Computed values

At the ωB97M(2) with measured sublimation enthalpies level, the reaction MoOCl3(g) + 3/2 H2(g) → Mo(s) + 1/2 O2(g) + 3 HCl(g) (remark: the same calculation in ωB97M-V missed its lab check) shows a reaction enthalpy at 298 K of 2.16 eV. According to CCSD(T) with measured sublimation enthalpies, the reaction Ru(tmm)(CO)3(g) + SiCl4(g) → Ru(s) + SiCl2(g) + 2 C2H2(g) + 3 CO(g) + 2 HCl(g) (tmm: trimethylenemethane) has a reaction enthalpy at 298 K of 8.51 eV.